zirconium germanate (space group I4_1/amd) by PBEsol → ΔHf -2.7 eV atom⁻¹
Ti3TaIn2 (space group P4/mmm), pressure: 5 GPa by r²SCAN (remark: without LO-TO splitting) → highest phonon wavenumber at q = 0 (without LO–TO splitting) 263 cm⁻¹